Calculated properties

When Bi3ScS6 (R-3) is calculated with r2SCAN with spin–orbit coupling, the valence spin splitting is 0.00 meV, the valence spin splitting coefficient α is 0.00 eV Å, the conduction spin splitting is 0.00 meV and the conduction spin splitting coefficient α is 0.00 eV Å.
We ran r2SCAN on AuCoS2 (P2/c, No. 13) and found that its gap slope with pressure is -29.0 meV/GPa, its computed gap slope with log volume is 3.27 eV, its computed least direct gap slope with log volume is 3.37 eV and its hydrostatic bulk modulus is 113 GPa.
When NbCdO3F (P21/m, No. 11) is calculated with r2SCAN with spin–orbit coupling, the valence spin splitting is 0.00 meV, the valence spin splitting coefficient α is 0.00 eV Å, the conduction spin splitting is 0.00 meV and the conduction spin splitting coefficient α is 0.00 eV Å.
We ran r2SCAN on YLa2Si2 (P4/mbm, No. 127) and found that its formation energy is -0.8 eV/atom.